Relaxed structures from a DFT study of Pt(MeCp)Me3 adsorbed on fluorinated rutile TiO2(110), with 5.2 terminal F and 5.2 bridging F per nm²

They can include metastable forms and reference structures, such as a clean host or a free molecule. Learned potentials proposed many of the starting structures, and made any amorphous part.

A slab (C9F12H28O72PtTi36, net moment 1 μB), relaxed in r2SCAN+rVV10 with the first 54 atoms held:
158
Lattice="10.9719 0 0 3.3121 10.4601 0 0 0 32" pbc="T T F"
H 0.694 0.504 5
H 3.074 2.247 5
H 5.455 3.991 5
H 7.835 5.734 5
H 10.216 7.477 5
H 12.597 9.221 5
H 6.2 1.511 5.433
O 2.484 1.582 5.391
O 4.865 3.325 5.391
H 8.581 3.255 5.433
H 10.962 4.998 5.433
O 7.245 5.068 5.391
H 2.371 6.741 5.433
O 9.626 6.812 5.391
H 4.751 8.485 5.433
O 12.007 8.555 5.391
H 7.132 10.228 5.433
O 3.415 10.299 5.391
O 6.676 0.872 6.001
O 9.057 2.615 6.001
O 11.438 4.358 6.001
O 2.846 6.102 6.001
O 5.227 7.845 6.001
O 7.608 9.588 6.001
Ti 0 0 7.27
Ti 5.486 0 7.27
O 9.032 0.152 7.27
O 4.321 1.591 7.27
Ti 2.381 1.743 7.27
Ti 7.867 1.743 7.27
O 11.413 1.895 7.27
O 6.701 3.335 7.27
Ti 4.761 3.487 7.27
Ti 10.247 3.487 7.27
O 2.821 3.639 7.27
O 9.082 5.078 7.27
Ti 1.656 5.23 7.27
Ti 7.142 5.23 7.27
O 5.202 5.382 7.27
O 11.463 6.821 7.27
Ti 4.037 6.973 7.27
Ti 9.523 6.973 7.27
O 7.583 7.125 7.27
O 2.871 8.565 7.27
Ti 6.417 8.717 7.27
Ti 11.903 8.717 7.27
O 9.963 8.869 7.27
O 5.252 10.308 7.27
O 6.676 0.872 8.538
O 9.057 2.615 8.538
O 11.438 4.358 8.538
O 2.846 6.102 8.538
O 5.227 7.845 8.538
O 7.608 9.588 8.538
O 2.401 1.732 9.293
O 4.781 3.475 9.293
O 7.163 5.219 9.293
O 9.543 6.962 9.292
O 11.924 8.705 9.292
O 3.333 10.449 9.292
O 8.624 0.726 10.533
Ti 6.698 0.868 10.477
O 4.764 1.003 10.547
O 11.006 2.469 10.534
Ti 9.081 2.61 10.479
O 7.146 2.747 10.549
O 2.413 4.212 10.536
Ti 11.46 4.354 10.48
O 9.525 4.49 10.549
O 4.793 5.955 10.533
Ti 2.868 6.096 10.48
O 11.906 6.233 10.55
O 7.174 7.699 10.534
Ti 5.247 7.84 10.478
O 3.313 7.976 10.549
O 9.555 9.443 10.533
Ti 7.631 9.583 10.476
O 5.694 9.718 10.549
Ti 1.261 0.899 10.571
Ti 3.642 2.644 10.574
Ti 6.02 4.386 10.579
Ti 8.397 6.128 10.57
Ti 10.781 7.872 10.572
Ti 13.161 9.616 10.571
O 2.396 1.738 11.837
O 4.777 3.483 11.838
O 7.154 5.231 11.836
O 9.539 6.969 11.835
O 11.916 8.714 11.835
O 3.325 10.457 11.834
O 6.697 0.862 12.518
O 9.082 2.605 12.522
O 11.458 4.347 12.527
O 2.869 6.088 12.528
O 5.241 7.826 12.522
O 7.628 9.577 12.514
Ti 5.461 0.052 13.694
Ti 7.848 1.793 13.694
Ti 10.223 3.541 13.71
Ti 12.602 5.281 13.707
Ti 4.009 7.021 13.712
Ti 6.392 8.763 13.686
O 9.029 0.169 13.804
O 4.359 1.554 13.777
O 11.415 1.913 13.815
O 6.742 3.303 13.785
O 2.822 3.652 13.823
O 9.116 5.039 13.781
O 5.2 5.395 13.824
O 11.503 6.789 13.781
O 7.583 7.145 13.811
O 2.906 8.527 13.788
O 9.959 8.885 13.816
O 5.284 10.268 13.78
Ti 10.957 0.043 13.884
Ti 2.365 1.784 13.89
Ti 4.748 3.525 13.902
Ti 7.126 5.267 13.901
Ti 9.505 7.016 13.882
Ti 11.889 8.757 13.891
F 6.695 0.871 15.017
F 9.071 2.606 15.026
F 11.451 4.356 15.03
F 2.859 6.097 15.032
F 5.249 7.842 15.029
F 7.613 9.591 15.008
F 2.436 1.671 15.663
F 4.815 3.413 15.669
F 7.185 5.207 15.67
F 9.576 6.906 15.654
F 11.934 8.685 15.665
F 3.338 10.421 15.657
H 5.215 9.886 16.924
H 10.257 8.622 17.509
C 5.92 0.146 17.738
H 6.74 0.845 17.697
H 7.774 7.588 17.688
C 8.029 8.636 17.746
C 9.345 9.18 17.654
C 4.55 0.477 17.86
H 4.129 1.471 17.887
C 5.628 9.607 17.897
C 7.105 9.707 17.857
H 5.299 8.594 18.128
H 5.198 10.302 18.62
Pt 8.518 9.749 19.744
H 9.844 7.681 20.573
H 7.3 0.377 20.815
H 5.979 1.571 20.783
H 6.163 9.304 20.791
H 3.252 0.587 20.902
C 6.237 0.536 21.009
H 8.126 7.449 20.978
C 8.951 8.161 20.98
C 6.932 10.032 21.048
H 9.142 8.494 21.999
H 6.023 0.326 22.055
H 7.242 9.893 22.081

A slab (C9F12H28O72PtTi36, net moment 1 μB), relaxed in r2SCAN+rVV10 with the first 54 atoms held:
158
Lattice="10.9719 0 0 3.3121 10.4601 0 0 0 32" pbc="T T F"
H 0.694 0.504 5
H 3.074 2.247 5
H 5.455 3.991 5
H 7.835 5.734 5
H 10.216 7.477 5
H 12.597 9.221 5
H 6.2 1.511 5.433
O 2.484 1.582 5.391
O 4.865 3.325 5.391
H 8.581 3.255 5.433
H 10.962 4.998 5.433
O 7.245 5.068 5.391
H 2.371 6.741 5.433
O 9.626 6.812 5.391
H 4.751 8.485 5.433
O 12.007 8.555 5.391
H 7.132 10.228 5.433
O 3.415 10.299 5.391
O 6.676 0.872 6.001
O 9.057 2.615 6.001
O 11.438 4.358 6.001
O 2.846 6.102 6.001
O 5.227 7.845 6.001
O 7.608 9.588 6.001
Ti 0 0 7.27
Ti 5.486 0 7.27
O 9.032 0.152 7.27
O 4.321 1.591 7.27
Ti 2.381 1.743 7.27
Ti 7.867 1.743 7.27
O 11.413 1.895 7.27
O 6.701 3.335 7.27
Ti 4.761 3.487 7.27
Ti 10.247 3.487 7.27
O 2.821 3.639 7.27
O 9.082 5.078 7.27
Ti 1.656 5.23 7.27
Ti 7.142 5.23 7.27
O 5.202 5.382 7.27
O 11.463 6.821 7.27
Ti 4.037 6.973 7.27
Ti 9.523 6.973 7.27
O 7.583 7.125 7.27
O 2.871 8.565 7.27
Ti 6.417 8.717 7.27
Ti 11.903 8.717 7.27
O 9.963 8.869 7.27
O 5.252 10.308 7.27
O 6.676 0.872 8.538
O 9.057 2.615 8.538
O 11.438 4.358 8.538
O 2.846 6.102 8.538
O 5.227 7.845 8.538
O 7.608 9.588 8.538
O 2.404 1.734 9.291
O 4.783 3.479 9.293
O 7.164 5.221 9.294
O 9.544 6.964 9.294
O 11.926 8.708 9.291
O 3.334 10.452 9.291
O 8.62 0.723 10.537
Ti 6.681 0.856 10.474
O 4.759 0.999 10.547
O 11.001 2.466 10.535
Ti 9.063 2.601 10.475
O 7.14 2.742 10.546
O 2.41 4.21 10.536
Ti 11.445 4.343 10.479
O 9.522 4.487 10.547
O 4.79 5.952 10.537
Ti 2.852 6.088 10.48
O 11.902 6.23 10.548
O 7.17 7.696 10.537
Ti 5.233 7.829 10.479
O 3.311 7.973 10.547
O 9.551 9.44 10.534
Ti 7.613 9.573 10.479
O 5.692 9.716 10.548
Ti 1.161 0.828 10.572
Ti 3.544 2.573 10.568
Ti 5.926 4.316 10.576
Ti 8.305 6.059 10.575
Ti 10.681 7.8 10.579
Ti 13.063 9.544 10.568
O 2.395 1.74 11.833
O 4.782 3.474 11.837
O 7.159 5.22 11.836
O 9.539 6.968 11.837
O 11.919 8.71 11.834
O 3.333 10.448 11.83
O 6.689 0.855 12.52
O 9.074 2.608 12.517
O 11.458 4.347 12.525
O 2.865 6.088 12.525
O 5.248 7.828 12.525
O 7.629 9.572 12.525
Ti 7.928 1.672 13.677
Ti 10.314 3.414 13.704
Ti 1.718 5.16 13.708
Ti 4.095 6.903 13.706
Ti 6.474 8.645 13.707
Ti 8.856 10.383 13.705
O 9.036 0.169 13.785
O 4.354 1.551 13.825
O 11.399 1.905 13.77
O 6.739 3.293 13.811
O 2.828 3.659 13.782
O 9.12 5.043 13.813
O 5.201 5.394 13.791
O 11.5 6.785 13.814
O 7.581 7.137 13.793
O 2.909 8.524 13.799
O 9.964 8.885 13.793
O 5.297 10.272 13.802
Ti 2.435 1.685 13.881
Ti 4.814 3.431 13.889
Ti 7.197 5.172 13.896
Ti 9.574 6.912 13.907
Ti 11.959 8.653 13.888
Ti 3.366 10.398 13.883
F 6.705 0.86 15.025
F 9.072 2.599 15.022
F 11.459 4.336 15.028
F 2.867 6.088 15.029
F 5.245 7.833 15.029
F 7.632 9.566 15.03
F 2.31 1.804 15.643
F 4.771 3.496 15.668
F 7.137 5.231 15.667
F 9.519 7.003 15.671
F 11.91 8.754 15.659
F 3.337 10.458 15.653
H 7.092 2.77 16.637
H 4.349 1.224 16.817
H 8.861 0.502 16.97
H 9.908 9.807 16.97
H 10.005 1.724 17.484
C 7.147 2.657 17.706
C 4.187 0.825 17.816
C 9.202 1.071 17.836
H 7.155 10.254 17.758
C 9.728 9.644 18.03
H 8.928 8.921 18.167
H 3.439 1.438 18.325
C 8.11 1.878 18.431
H 5.481 3.955 18.392
H 10.638 9.297 18.518
H 9.626 0.373 18.557
C 6.298 3.296 18.64
Pt 5.931 1.021 18.864
C 7.833 2.037 19.82
C 6.718 2.911 19.955
H 7.663 9.676 19.984
C 8.449 10.326 20.364
H 8.389 1.578 20.624
H 9.23 9.719 20.823
H 6.273 3.238 20.882
H 4.722 0.549 21.109
